First-principles data

Within r2SCAN meta-GGA, ScNb2Rh9 in P4/mmm, #123 is found to have an absorption of a small sphere in water (400 to 700 nm) of 7.4 μm²/μm³ and an absorption of a small sphere in water (700 to 1350 nm) of 3.2 μm²/μm³.
ordered Hf0.5Zr0.5Cu3 in R-3, #148 was studied in r2SCAN meta-GGA, where its absorption of a small sphere in water (400 to 700 nm) equals 13 μm²/μm³ and its absorption of a small sphere in water (700 to 1350 nm) equals 5.3 μm²/μm³.
Within r2SCAN meta-GGA, Sr2YPd4Ga3 in P-4m2 is found to have an absorption of a small sphere in water (400 to 700 nm) of 28 μm²/μm³ and an absorption of a small sphere in water (700 to 1350 nm) of 6.6 μm²/μm³.
Within r2SCAN meta-GGA, Y2Cu3ZnGa4 in P-4m2, #115 is found to have an absorption of a small sphere in water (400 to 700 nm) of 22 μm²/μm³ and an absorption of a small sphere in water (700 to 1350 nm) of 5.1 μm²/μm³.